freestanding Hf0.5Zr0.5O2 membrane with (100) faces and 6 cation layers, derived from the antipolar orthorhombic Pbca polymorph, indexed with a = 10.0 Å, b = 5.2 Å, c = 5.1 Å, Hf and Zr on alternating planes, each surface with 2 added O in peroxide form per 27 Å² | HSE06 on r2SCAN+rVV10 geometries (remark: not checked against measurements; the bare film is only metastable) | oxygen adsorption energy E_ads per adatom in the peroxo configuration, with respect to the clean film and O2 (exothermic if negative): 0.267 eV | ionization energy shift with respect to the bare film (referenced to the bulk band edge, average of both faces): 1.90 eV
freestanding HfO2 membrane with (112) faces and 8 cation layers, derived from the tetragonal P42/nmc polymorph, indexed with a = 3.6 Å, b = 3.6 Å, c = 5.2 Å, 1 × (O → NH) per 36 Å² on each surface | one-shot HSE06 on r2SCAN+rVV10 orbitals and geometries (remark: not checked against measurements; the bare film is only metastable; it may have no barrier to the lower form; only metastable) | E(products) − E(reactants) per O replaced by NH when the bare slab reacts with NH3 and liberates H2O: 0.607 eV
free-standing ZrO2 slab (parent phase: polar orthorhombic Pca21, orientation: (100), cation layers: 6), polar axis along c, 2 O replaced by NH on each surface per 26 Å² cell | r2SCAN on r2SCAN+rVV10 geometries (remark: not checked against measurements; the bare film is only metastable) | E(products) − E(reactants) per O replaced by NH when the bare slab reacts with NH3 and liberates H2O: 1.147 eV